Calculated properties

With HSE06+rVV10 on r²SCAN+rVV10 geometries, we obtain for one In atom on suspended monolayer 1H-MoS₂ where the two S atoms of one column are both exchanged for O (remark: the same calculation in r2SCAN+rVV10 missed its lab check) a binding energy (at its deepest site, against the free atom, positive if bound) of 1.94 eV, an energy relative to the free atom (at the transition state for passing through) of 3.94 eV, an energy relative to an adatom on the pristine sheet (at its deepest site) of -0.45 eV and an energy relative to an adatom on the pristine sheet (at the transition state for passing through) of 5.43 eV. Calculations on a Fe atom occupying a Ga lattice site adjacent to a Li atom occupying a Ga lattice site in GaN (charge -2, spin 5/2, about Cs symmetry, nucleus: Ga with 4 N at 1.88 to 1.98 Å, 3.15 Å from the atom with the most spin, mean of 2 alike) with PBEsol on HSE06 geometries (remark: the isotropic part lacks core polarization) yield an isotropic ⁶⁹Ga hyperfine coupling a of 9.03 MHz and an axial ⁶⁹Ga hyperfine coupling b (A∥ = a + 2b) of 1.05 MHz. With r²SCAN with semicore states, we obtain for an O atom (bonded to 1 In, 1 Ga and 2 Zn at 1.91 to 2.22 Å) in amorphous In-Ga-Zn oxide (In:Ga:Zn = 3:2:1) (defect-free, quenched sample 4) (remark: such values missed their lab check; a learned potential made the glass) a quadrupole coupling C_Q of ¹⁷O of 3.83 MHz. With ωB97X-D3(BJ), we obtain for the reactant complex (RC) of WOF₄ + HN(CH₃)₂ → WO(N(CH₃)₂)F₃ + HF, a gas-phase protolysis (singlet spin state) a H-F distance (bond that the reaction forms) of 2.53 Å and a H-F Mayer bond order (bond that the reaction forms) of 0.00. Calculations on a regular Al-O bond near the interface of amorphous Al2O3 on monolayer WSe2 (1.8 Å into the amorphous Al2O3 from interface 1, total charge 0, reaction: among the atoms of Al-O + HF, a step that breaks Al-O and O-H and forms Al-F and O-H) with HSE06+D3(BJ) + transition-state theory with a kT/h prefactor (remark: one path at one site in one model; a more direct path may be much lower; an end point may not be fully relaxed; may include a change elsewhere in the stack; not checked against measurements) yield a log10 of the zero-point-corrected forward rate per second (at 125 °C) of 3.3 and a log10 of the zero-point-corrected forward rate per second (at 400 °C) of 7.5. With rev-vdW-DF2, we obtain for an ordered monolayer of the phosphonic acid C6H7O3P (R-PO(OH)2 → RPO3H* + H*, R = phenyl, H* on a surface anion) on adsorbate-free rutile-type GeO₂(110) (2.8 molecules/nm², 1 per cell) (remark: sensitive to the slab's thickness) a mean number of bonds to the surface of 2 per molecule and a mean bond length from the molecule's O to the surface's Ge of 1.97 Å. Calculations on layered hexagonal (held flat) AlN with O on 6.25% of anion sites and compensating vacancies on 2.08% of cation sites (clamped to the wurtzite phase's (0001) plane at -2% biaxial strain, Al47N45O3 cell) with r²SCAN+rVV10 yield a volume per cation site of 18.02 Å³, a c/a ratio of 1.479 and a mean in-plane stress (positive if tensile) of -49.1 GPa. Calculations on a C atom occupying a B lattice site adjacent to a Mg atom occupying a B lattice site in c-BN (charge -1, spin 1/2, about C1 symmetry, nucleus: N with 1 C at 1.40 Å, 2 B at 1.50 to 1.54 Å and 1 Mg at 1.84 Å, 1.4 Å from the atom with the most spin) with r²SCAN on HSE06 geometries (remark: this charge is never the stable one) yield a quadrupole coupling eQVzz/h of ¹⁴N of -4.48 MHz and a net spin on the atom (in its Voronoi cell) of 0.010 electrons. Calculations on an In atom (neighbours O at 2.10, 2.20, 2.25, 2.27 and 2.42 Å; H at 1.80 Å; nearest metal In at 3.02 Å; 1.8 Å from the defect) at interstitial H (charge -1; as H on metal; nearest metals In at 1.8 Å, In at 1.9 Å, Zn at 2.9 Å, In at 3.0 Å and In at 3.2 Å) in a-In-Zn-O (cation ratio In:Zn = 2:1) with r²SCAN (remark: such values missed their lab check, which had only other elements; a learned potential made the glass; usually not the lowest form at this charge) yield a quadrupole coupling C_Q of ¹¹⁵In of -291 MHz and a field-gradient asymmetry η of 0.28. Calculations on a Co atom (in C6H5CoO; bonded to 6 C, and to 3 Cu of the surface) of the adsorbed product of the step CoCp(CO)2 → Co(C5H5)(CO)* + CO* on adsorbate-free Cu (111) facet (1.14 nm⁻² coverage) with r²SCAN ΔSCF on r²SCAN+rVV10 geometries (remark: not checked against measurements; not fully relaxed in its magnetic state; the product may have lower forms; less sure for a transition metal in a compound) yield a core-level Co 2p3/2 binding-energy shift (relative to Co bonded to 7 C in gaseous CoCp(CO)2, after adding the adsorbate-free surface's work function) of -3.09 eV, an initial-state part of the Co 2p3/2 shift (relative to Co bonded to 7 C in gaseous CoCp(CO)2, after adding the adsorbate-free surface's work function) of 0.20 eV and a final-state (screening) part of the Co 2p3/2 shift (relative to Co bonded to 7 C in gaseous CoCp(CO)2, after adding the adsorbate-free surface's work function) of -3.29 eV. Calculations on CNH₂* → CNH* + H* on the Al-terminated NiAl(100) surface with RPBE//rev-vdW-DF2 yield an activation barrier from the adsorbed reactant of 1.01 eV. With r²SCAN molecular dynamics, we obtain for the recoil ejection of F from the surface of initially clean Al(111) with 3.6 F atoms added per nm² (7.732 eV primary knock-on atom F in the topmost position, 1 F–Al bond to the slab, directed along the normal toward vacuum, 0.83 nm² cell, 0 K, one simulation) a magnetic moment within the F's atomic spheres (at 6.33 fs) of 0.00 μB, a magnetic moment within the F's atomic spheres (at 13.78 fs) of 0.00 μB, a magnetic moment within the F's atomic spheres (at 21.23 fs) of 0.00 μB, a magnetic moment within the F's atomic spheres (at 32.03 fs) of 0.00 μB, a magnetic moment within the F's atomic spheres (at 44.91 fs) of 0.42 μB and a magnetic moment within the F's atomic spheres (at 59.46 fs) of 0.46 μB.